Q: What does HSE give for Mo on Cd's site in Mg3CdTe4 (P-43m) (an ordered alloy)?
A: The shortest Mo–Te separation, defect charge +1 is 2.70 angstrom, the Δr(Mo) from the lattice site, q = +1 is 0.14 angstrom, the shortest Mo–Te separation, defect charge 0 is 2.80 angstrom and the Δr(Mo) from the lattice site, q = 0 is 0.10 angstrom.

Q: What does HSE give for an interstitial Mo atom in zinc blende cadmium telluride?
A: The shortest Mo–Te separation, defect charge +3 is 3.02 angstrom, the shortest Mo–Te separation, defect charge +2 is 2.96 angstrom and the shortest Mo–Te separation, defect charge +1 is 2.85 angstrom.